[DFT-r2SCAN] Sc2GeTe (space group R-3m), neutral Te vacancy: change of the net moment by a vacancy = 0.00 μB
[r²SCAN+rVV10] GeTeSe (space group P2_1/m, monoclinic), neutral Ge vacancy (V_{Ge}): change of the net moment by a vacancy = 0.00 μB
[DFT-r2SCAN] GaO (space group Imm2, orthorhombic), neutral Ga vacancy (V_{Ga}): change of the net moment by a vacancy = 0.00 μB
[DFT-r2SCAN] Y5GaSe5 (space group C2/m, monoclinic), neutral Y vacancy (V_{Y}): change of the net moment by a vacancy = 0.00 μB
[r²SCAN+U] NiSiO3 (space group C2/c, monoclinic), neutral Ni vacancy (V_{Ni}): change of the net moment by a vacancy = 0.63 μB
[DFT-r2SCAN] Y4Fe3Al16 (space group P4/mmm, tetragonal), neutral Fe vacancy (V_{Fe}): change of the net moment by a vacancy = 1.72 μB
[r²SCAN+rVV10] Bi4As2S3 (space group R-3m, rhombohedral), neutral Bi vacancy (V_{Bi}): change of the net moment by a vacancy = 0.00 μB
[DFT-r2SCAN] LiPt (space group P-6m2), neutral Li vacancy: change of the net moment by a vacancy = 0.00 μB
[r²SCAN+rVV10] ScSb3Te6 (space group R-3m, rhombohedral), neutral Sc vacancy (V_{Sc}): change of the net moment by a vacancy = 0.00 μB
[DFT-r2SCAN] ScTi5N4 (space group C2/m, monoclinic), neutral N vacancy (V_{N}): change of the net moment by a vacancy = 0.00 μB
[r²SCAN+rVV10] AgGaSnTe4 (space group I-4, tetragonal), neutral Te vacancy (V_{Te}): change of the net moment by a vacancy = 0.00 μB
[DFT-r2SCAN] CsPrZnTe3 (space group Cmcm), neutral Zn vacancy (remark: 4f moments left out): change of the net moment by a vacancy = 0.00 μB
[r²SCAN+rVV10] PdSnS (space group P2_13, cubic), neutral Sn vacancy (V_{Sn}): change of the net moment by a vacancy = 0.87 μB
[DFT-r2SCAN] Mg4TiN4 (space group Cmcm, orthorhombic), neutral N vacancy (V_{N}): change of the net moment by a vacancy = 1 μB
[r²SCAN+rVV10] Ru2FeSi (space group Fm-3m, cubic), neutral Ru vacancy (V_{Ru}): change of the net moment by a vacancy = -1.91 μB
[DFT-r2SCAN] double perovskite Ba2DySbO6, neutral O vacancy (V_{O}) (remark: 4f moments left out): change of the net moment by a vacancy = 0.00 μB
[r²SCAN+rVV10] Ag6HfF12 (space group R-3), neutral Ag vacancy: change of the net moment by a vacancy = 1 μB
[r²SCAN+U] Ni2V2O7 (space group P21/c), neutral O vacancy: change of the net moment by a vacancy = 2 μB
[DFT-r2SCAN] Li4Cu3Mn3Sn2O16 (space group Cm, monoclinic), neutral O vacancy (V_{O}): change of the net moment by a vacancy = 1.68 μB
[DFT-r2SCAN] ZrAsSe (space group Immm), neutral Se vacancy: change of the net moment by a vacancy = 0.00 μB
[DFT-PBEsol] V5Ga2C3 (space group R-3m, rhombohedral), neutral Ga vacancy (Vac_{Ga}): change of the net moment by a vacancy = 0.00 μB
[r²SCAN+U] CaV4O10 (space group P-1, triclinic), neutral vanadium vacancy (Vac_{V}): change of the net moment by a vacancy = -5 μB
[r²SCAN+rVV10] Cd4BeS5 (space group I-4, tetragonal), neutral Cd vacancy (V_{Cd}): change of the net moment by a vacancy = 0.00 μB
[DFT-r2SCAN] Ba4HfTi3O12 (space group I4mm, tetragonal), neutral O vacancy (V_{O}) (remark: unsure): change of the net moment by a vacancy = 0.00 μB